First-principles data

Formula  Symmetry  System  Method  Remark  Result
alpha-cristobalite SiO2 (101) surface carrying 4.9 × 10¹⁴ single silanols/cm²  -  band of the Si-O stretch of OH bonded to Si (mixed with the motion of the slab's own bonds; the higher in wavenumber of 2 such; 2 modes per cell) at the reacting site after the step O-SiMe3* + SiCl4 → O-SiCl3* + SiMe3Cl (earlier: SiMe3(NMe2) binds at O-H and loses NMe2 as HNMe2), lateral cell size 1.6 nm²  rev-vdW-DF2  the product may have lower forms  mean length of the stretching bonds 1.629 Å
solid Zn2(S2CNEt2)2(Et)2  -  molecular crystal in the P21/c structure, primitive cell of 2 formula units  r2SCAN+rVV10//rev-vdW-DF2  the same calculation in rev-vdW-DF2 missed its lab check on differences between like compounds; melting and decomposition are ignored  log10 of the vapor pressure in Pa (100 °C) -0.6
ferroelectric o-phase (Pca21) Hf0.5Zr0.5O2 (001) layer between two grounded Ta-terminated TaN (111) contacts  -  8 cation planes thick, ordered alloy, rock-salt TaN strained to fit the film, abrupt single-domain model, polarization counted from cubic fluorite, with 1/2 O removed and 1/2 N added for each outermost cation at its top interface, polarized away from the top interface, planes counted from the interface that the polarization points away from  r2SCAN+rVV10  not checked against measurements; an electrode reconstructed  density of states at the Fermi level in cation plane 1 0.080 per eV per cation; density of states at the Fermi level in cation plane 2 0.0065 per eV per cation; density of states at the Fermi level in cation plane 3 0.00032 per eV per cation; density of states at the Fermi level in cation plane 4 3.2e-05 per eV per cation; density of states at the Fermi level in cation plane 5 6.4e-05 per eV per cation; density of states at the Fermi level in cation plane 6 0.00085 per eV per cation
RhAl  Pm-3m  Ti diffusion by exchange with a vacancy, occupying the Rh lattice site, associated with a missing Rh atom  PBEsol on r2SCAN geometries  the same calculation in r2SCAN missed its lab check; an upper bound  activation energy of diffusion at a fixed vacancy concentration 3.48 eV
amorphous In-Ga-Zn oxide (In:Ga:Zn = 2:1:3)  -  O atom (neighbours Zn at 2.04 Å (which has 4 O), In at 2.19 Å (5 O), In at 2.22 Å (5 O), Zn at 2.27 Å (4 O); 3.88 Å from the defect) at interstitial H (charge -1; as H on metal; nearest metals In at 1.9 Å, In at 2.0 Å, In at 3.0 Å, Zn at 3.5 Å and Zn at 3.6 Å)  r2SCAN ΔSCF  not checked against measurements; a learned potential made the glass; usually not the lowest form at this charge; includes a lasting rearrangement of the glass; without the cell's charged background, about 0.2 eV higher per unit of positive charge  core-level O 1s binding-energy shift (relative to its element's mean in the defect-free film) 0.17 eV
wurtzite-phase AlN (0001) layer between two grounded Ti-terminated TiN (111) contacts  -  8 cation planes thick, rock-salt TiN strained to fit the film, abrupt single-domain model, with 1 N added for each outermost cation at its top interface, polarized away from the top interface, planes counted from the interface that the polarization points away from  r2SCAN+rVV10  not checked against measurements; an electrode reconstructed  out-of-plane polar cation-anion offset in cation plane 7 0.57 Å; out-of-plane polar cation-anion offset in cation plane 8 0.61 Å
amorphous In-Zn oxide (In:Zn = 1:1)  -  H atom (neighbours In at 1.83 Å (which has 5 O), In at 2.07 Å (5 O), In at 2.29 Å (4 O); nearest O at 2.50 and 2.61 Å; H at 2.20 Å) at an O vacancy holding two H (charge 0; as two H on metals; the missing O was bonded to 3 In and 1 Zn; nearest metals Zn at 1.9 Å, In at 2.1 Å, In at 2.2 Å, In at 2.8 Å and In at 3.0 Å)  LAK on r2SCAN geometries  such values missed their lab check, which had only other elements; a learned potential made the glass  quadrupole coupling C_Q of ²H 0.045 MHz; field-gradient asymmetry η 0.74
1L In2SeTe2 (α-In2Se3 prototype, bottom→top Te-In-Se-In-Te)  -  with sixfold metals and the middle anion centred (AbCaB), on the polar form's lattice  r2SCAN+rVV10  not checked against measurements  energy relative to the polar form 341.90 meV per 5-atom cell
pristine Pt(111)  -  Cl atom (bonded to Mo, and to Pt of the surface; Cl-Mo 2.73 Å, Cl-surface Pt 2.34 Å) of intact adsorbed MoO2Cl2, at a coverage of 0.94/nm²  r2SCAN ΔSCF on r2SCAN+rVV10 geometries  its lab check passed, but had no case like this; partly dissociated, with a bond stretched by over 18%  core-level Cl 2p3/2 binding energy (from the Fermi level, calibrated to one measured line) 197.43 eV
HfO2 (polar orthorhombic Pca2₁) doped with Mg on 6.25% of the cation sublattice and charge-balanced by vacancies on 3.12% of O sites  -  single-domain (111) epitaxial film at -2% in-plane biaxial strain, single Hf30Mg2O62 SQS, 1 ∥ long axis, 3 ∥ polarization defined relative to the fluorite phase  r2SCAN+rVV10  not checked against measurements  piezoelectric constant d33,f of a clamped film (along its normal) -2.71 pm/V
the reaction Mo(CH2CHCHCH2)3* → Mo(CH2CHCHCH2)2(CH2CHCHCH)* + H* on Mo(110) precovered with 1.7 CH2CHCHCH2 per nm²  -  1.75 nm² cell  rev-vdW-DF2  -  C-H distance in the transition state (breaking bond) 1.56 Å; magnitude of the transition state's imaginary frequency (rigid slab) 656 cm-1; net Bader charge on the adsorbate in the transition state -3.17 e; zero-point correction to the forward barrier -0.12 eV
bare Ru(0001)  -  band of the Ru-C stretch of CH bonded to two C and Ru (mixed with the skeletal bend at CH bonded to two C and Ru; one mode per cell) at the reacting site before the step C5H5* + H* → CpH (earlier: CpH dissociates at a bond to H), 1.0 nm² cell  r2SCAN+rVV10  -  mean length of the stretching bonds 2.165 Å; Cartesian force constant between the bond's two atoms (along the bond) 6.0 eV/Å²; share of the named motion in the band 51 %